Computed values

formula	system	functional	remark	O 1s BE shift (initial state only) vs. mean O BE of the defect-free film [eV]	initial-state oxygen 1s core-electron binding energy minus that of the same atom without the defect [eV]
amorphous In-Ga-Zn-O (In:Ga:Zn = 3:1:1)	O atom (bonded to 1 In, 1 Ga and 2 Zn; 2.99 Å from the defect) at an O vacancy with one H 3.6 Å away (charge -1; as H on metal; the missing O was bonded to 2 In and 1 Zn; the metals nearest to the vacant site are In at 1.6 Å, In at 2.1 Å, In at 2.2 Å, Zn at 2.6 Å and Zn at 3.1 Å)	r2SCAN	not checked against measurements; a learned potential made the glass; it may ionize in a larger cell; metals trap two of the electrons, and in HSE06 such forms are almost never as stable as charge +1; without the cell's charged background, about 0.2 eV higher per unit of positive charge; with the core hole its sign may differ	0.96	0.14
indium gallium oxide (amorphous, 3 In per 1 Ga)	O atom (bonded to 3 In and 1 Ga; to 1 In and 2 Ga without the defect; 1.79 Å from the defect) at an O vacancy (charge +2; the missing O was bonded to 2 In and 1 Ga; nearest metals Ga at 2.3 Å, In at 2.5 Å, In at 2.5 Å, Ga at 2.6 Å and In at 2.9 Å)	r2SCAN	not checked against measurements; a learned potential made the glass; without the cell's charged background, about 0.2 eV higher per unit of positive charge; with the core hole its sign may differ	0.14	0.27
indium gallium oxide (amorphous, 1 In per 2 Ga)	O atom (bonded to 2 In and 2 Ga; 3.69 Å from the defect) at an O vacancy (charge +2; the missing O was bonded to 1 In and 2 Ga; nearest metals Ga at 2.1 Å, In at 2.1 Å, Ga at 2.2 Å, Ga at 2.6 Å and Ga at 3.4 Å)	r2SCAN	not checked against measurements; a learned potential made the glass; without the cell's charged background, about 0.2 eV higher per unit of positive charge; with the core hole its sign may differ	0.56	0.30
amorphous In-Ga-Zn oxide (In:Ga:Zn = 1:1:2)	O atom (bonded to 2 Ga and 1 Zn; 2.84 Å from the defect) at interstitial H (charge +1; as a hydroxyl; nearest metals Zn at 2.5 Å, Zn at 2.5 Å, In at 2.7 Å, In at 2.7 Å and In at 2.7 Å)	r2SCAN	not checked against measurements; a learned potential made the glass; includes a lasting rearrangement of the glass; without the cell's charged background, about 0.2 eV higher per unit of positive charge; with the core hole its sign may differ	-0.60	-0.30
indium gallium oxide (amorphous, 2 In per 1 Ga)	O atom (of a hydroxyl; neighbours In at 2.19 Å (which has 6 O), In at 2.20 Å (6 O), In at 2.34 Å (4 O); H at 0.974 Å; 0.97 Å from the defect) at interstitial H (charge -1; as a hydroxyl; nearest metals In at 2.5 Å, Ga at 2.6 Å, In at 2.6 Å, In at 2.7 Å and In at 3.3 Å)	r2SCAN	not checked against measurements; a learned potential made the glass; metals trap two of the electrons, and in HSE06 such forms are almost never as stable as charge +1; without the cell's charged background, about 0.2 eV higher per unit of positive charge; with the core hole its sign may differ	0.38	0.02
amorphous In-Ga-Zn-O (In:Ga:Zn = 3:2:1)	O atom (bonded to 1 In, 1 Ga and 2 Zn; to 2 Ga and 1 Zn without the defect; 3.62 Å from the defect) at interstitial H (charge -1; as a hydroxyl; nearest metals Ga at 2.3 Å, In at 2.5 Å, Ga at 2.5 Å, In at 2.6 Å and In at 2.9 Å)	r2SCAN	not checked against measurements; a learned potential made the glass; metals trap two of the electrons, and in HSE06 such forms are almost never as stable as charge +1; includes a lasting rearrangement of the glass; without the cell's charged background, about 0.2 eV higher per unit of positive charge; with the core hole its sign may differ	-0.21	-0.50
amorphous In-Zn oxide (In:Zn = 1:1)	O atom (bonded to 2 In and 2 Zn; 2.83 Å from the defect) at an O vacancy with one H 4.2 Å away (charge +1; as H on metal; the missing O was bonded to 3 In and 1 Zn; the metals nearest to the vacant site are In at 2.0 Å, In at 2.3 Å, In at 2.5 Å, Zn at 2.6 Å and Zn at 2.6 Å)	r2SCAN	not checked against measurements; a learned potential made the glass; without the cell's charged background, about 0.2 eV higher per unit of positive charge; with the core hole its sign may differ	0.27	0.04
amorphous Ga-Zn oxide (Ga:Zn = 1:1)	O atom (bonded to 1 Ga and 2 Zn; 3.40 Å from the defect) (the lower in shift of 2 such) at an O vacancy holding one H (charge -1; as H on metal; the missing O was bonded to 1 Ga and 3 Zn; nearest metals Zn at 1.7 Å, Ga at 1.7 Å, Zn at 1.8 Å, Zn at 2.1 Å and Zn at 3.7 Å)	r2SCAN	not checked against measurements; a learned potential made the glass; it may ionize in a larger cell; metals trap two of the electrons; without the cell's charged background, about 0.2 eV higher per unit of positive charge; with the core hole its sign may differ	-0.66	-0.17
gallium zinc oxide (amorphous, 2 Ga per 1 Zn)	O atom (bonded to 3 Ga; 3.92 Å from the defect) at interstitial H (charge -1; as a hydroxyl; nearest metals Ga at 2.4 Å, Zn at 2.7 Å, Ga at 2.7 Å, Ga at 3.0 Å and Zn at 3.1 Å)	r2SCAN	not checked against measurements; a learned potential made the glass; metals trap two of the electrons; without the cell's charged background, about 0.2 eV higher per unit of positive charge; with the core hole its sign may differ	0.73	0.09
amorphous In-Ga-Zn-O (In:Ga:Zn = 1:3:6)	O atom (bonded to 1 In, 1 Ga and 2 Zn; 2.92 Å from the defect) at an O vacancy holding one H (charge -1; as H on metal; the missing O was bonded to 1 Ga and 3 Zn; nearest metals Ga at 1.8 Å, Zn at 2.0 Å, Zn at 2.0 Å, Zn at 2.6 Å and In at 3.3 Å)	r2SCAN	not checked against measurements; a learned potential made the glass; it may ionize in a larger cell; metals trap two of the electrons, and in HSE06 such forms are almost never as stable as charge +1; without the cell's charged background, about 0.2 eV higher per unit of positive charge; with the core hole its sign may differ	0.46	0.37
amorphous In-Ga oxide (In:Ga = 1:1)	O atom (bonded to 2 In and 1 Ga; 3.29 Å from the defect) at an O vacancy with one H 2.1 Å away (charge -1; as H on metal; the missing O was bonded to 2 In and 1 Ga; the metals nearest to the vacant site are Ga at 1.6 Å, In at 2.0 Å, In at 2.2 Å, In at 3.7 Å and Ga at 3.7 Å)	r2SCAN	not checked against measurements; a learned potential made the glass; it may ionize in a larger cell; metals trap two of the electrons, and in HSE06 such forms are almost never as stable as charge +1; without the cell's charged background, about 0.2 eV higher per unit of positive charge; with the core hole its sign may differ	-0.61	-0.33
amorphous In-Ga-Zn-O (In:Ga:Zn = 2:3:1)	O atom (bonded to 2 In and 2 Zn; 2.85 Å from the defect) at an O vacancy with one H 6.0 Å away (charge -1; as H on metal; the missing O was bonded to 1 In and 2 Ga; the metals nearest to the vacant site are In at 2.0 Å, Zn at 2.3 Å, Ga at 2.5 Å, Ga at 3.0 Å and In at 3.1 Å)	r2SCAN	not checked against measurements; a learned potential made the glass; it may ionize in a larger cell; metals trap two of the electrons, and in HSE06 such forms are almost never as stable as charge +1; without the cell's charged background, about 0.2 eV higher per unit of positive charge; with the core hole its sign may differ	-0.31	0.10
amorphous In-Ga-Zn-O (In:Ga:Zn = 4:1:1)	O atom (bonded to 3 In and 1 Zn; 2.86 Å from the defect) at an O vacancy (charge 0; the missing O was bonded to 4 In; nearest metals In at 1.9 Å, In at 2.2 Å, In at 2.3 Å, In at 2.7 Å and In at 3.9 Å)	r2SCAN	not checked against measurements; a learned potential made the glass; with the core hole its sign may differ	0.06	0.27
a-InGaZnO4 (low density, 5.53 g/cc)	O atom (neighbours Ga at 1.91 Å (which has 4 O), Zn at 1.98 Å (4 O), Zn at 2.12 Å (4 O), Zn at 2.13 Å (5 O); 2.46 Å from the defect) at an O vacancy (charge +2; the missing O was bonded to 1 In, 1 Ga and 2 Zn; nearest metals Zn at 1.5 Å, Ga at 2.3 Å, In at 2.4 Å, Ga at 3.2 Å and Zn at 3.3 Å)	r2SCAN	not checked against measurements; a learned potential made the glass; without the cell's charged background, about 0.2 eV higher per unit of positive charge; with the core hole its sign may differ	0.50	0.89
indium gallium oxide (amorphous, 1 In per 5 Ga)	O atom (bonded to 4 Ga; 2.80 Å from the defect) at interstitial H (charge -1; as a hydroxyl; nearest metals Ga at 2.3 Å, Ga at 2.7 Å, Ga at 2.7 Å, Ga at 2.7 Å and In at 2.8 Å)	r2SCAN	not checked against measurements; a learned potential made the glass; metals trap two of the electrons, and in HSE06 such forms are almost never as stable as charge +1; includes a lasting rearrangement of the glass; without the cell's charged background, about 0.2 eV higher per unit of positive charge; with the core hole its sign may differ	0.29	-0.06
Ga2O3 in the amorphous phase	O atom (of a hydroxyl; neighbours Ga at 1.86 Å (which has 4 O), Ga at 1.95 Å (5 O); H at 1.009 Å; 1.01 Å from the defect) at interstitial H (charge +1; as a hydroxyl; nearest metals Ga at 2.4 Å, Ga at 2.4 Å, Ga at 2.6 Å, Ga at 2.7 Å and Ga at 3.4 Å)	r2SCAN	not checked against measurements; a learned potential made the glass; without the cell's charged background, about 0.2 eV higher per unit of positive charge; with the core hole its sign may differ	0.99	2.08